| Crystal | Symmetry | System | Functional | Remark | Result | expt. |
|---|---|---|---|---|---|---|
| HfO2 | P42/nmc | (100) surface, 3.6 Å film | DFT (PBEsol) | - | electron affinity χ 2.3 eV | HfO2 (phase not stated): electron affinity = 2.7 eV |
| Mg3Zn2CdO6 | Pm, monoclinic | - | DFT (PBEsol) | - | formation energy referenced to the Pm phases of MgZnO2 and MgCdO2 5.514 meV atom⁻¹ | - |
| Na2CdPb | F-43m, cubic | (110) facet, film thickness 10.6 Å | WC | doubtful | electronic density of states near the Fermi level (within about 0.2 eV) 0.146 states/eV per atom | - |
| MgCdS2 | P3m1, trigonal | (11-20) facet, film thickness 8.1 Å | HSE06@PBE | - | electron affinity χ 3.4 eV | - |
| RbKSn2O3 | R-3m, rhombohedral | neutral V_O, +1% biaxial strain in the (0001) plane of the ordered structure, 28-atom supercell, referenced to the pure elements | MACE-MPA-0 (machine-learned potential) | - | formation energy 3.9 eV | - |
| WC-type niobium nitride | - | (11-20) facet, film thickness 8.8 Å | optB88-vdW | doubtful: it includes the strain energy of another functional's geometry | surface energy σ 3.2 J/m2 | - |
| NaCd3 | Fm-3m | neutral Na vacancy, 32-atom cell, Cd-rich | SevenNet-0 (machine-learned potential) | - | formation energy -0.2 eV | - |
| Ti2SiGe | C2/m | - | DFT (PBEsol) | without LO-TO splitting | highest phonon wavenumber at q = 0 (without LO–TO splitting) 374 cm^-1 | - |
| In2PSb | R3m | (11-20) surface, 6.7 Å film | RPBE | - | ionization potential 4.8 eV | - |
| NbMoAs2 | P-3m1 | - | DFT (PBE) | - | electronic density of states near the Fermi level (within about 0.4 eV) 0.476 states/eV per atom | - |
| RuCoAl2 | P4/mmm, tetragonal | (110) facet, film thickness 8.2 Å | DFT (PBEsol) | - | mean nearest-neighbour (NN) spacing 2.464 Å; geometric slab thickness excluding atomic radii 6.252 Å; shortest interatomic distance 2.394 Å | - |
| Ba3SrMo4O16 | P1, triclinic | neutral V_O (site 16 of 16), periodic cell with 24 atoms | HSE06@PBE | - | theoretical widest band gap in the vicinity of the Fermi level 3.326 eV; theoretical E_LUMO − E_HOMO 2.482 eV | - |
| CdMgTe2 | P3m1 | Cl substituting for Te (next to 1 Cd and 3 Mg), 1 in 18 | DFT (PBE) | - | theoretical widest band gap in the vicinity of the Fermi level 1.137 eV; theoretical E_LUMO − E_HOMO 0.000 eV | - |
| TaNbCr4 | F-43m, cubic | - | optB88-vdW | - | electronic density of states near the Fermi level (within about 0.4 eV) 1.137 states/eV per atom | - |
| InAlO3 | R32, rhombohedral | - | DFT (PBE) | - | ε(0) 14 | - |
| MnP-type nickel monosilicide | Pnma, orthorhombic | (100) facet, film thickness 10.4 Å | DFT (PBEsol) | doubtful: it includes the strain energy of another functional's geometry | surface energy σ 2.4 J/m2 | - |